Simulation summary

According to r²SCAN ΔSCF on r²SCAN+rVV10 geometries, a surface Pd atom (bonded to H and 9 Pd; level with the adsorbate-free surface's top heavy atom; one of 2 alike) beside reacted SiH(NMe2)3 (split into C6H18N3Si (on Pd) and H (on Pd)) on adsorbate-free Pd (111) facet (surface coverage 0.95 nm⁻²) (remark: its lab check passed, but had no case like this; other products may be lower) has a Pd 3d5/2 core-level binding energy (CLBE, Fermi-level reference, aligned to one measured peak) of 335.13 eV, a Pd 3d5/2 chemical shift referenced to the substrate's own Pd 3d5/2 line of 0.05 eV, a ΔBE_initial(Pd 3d5/2) vs. substrate peak of -0.28 eV and a relaxation contribution to the Pd 3d5/2 chemical shift with respect to the substrate peak of 0.33 eV.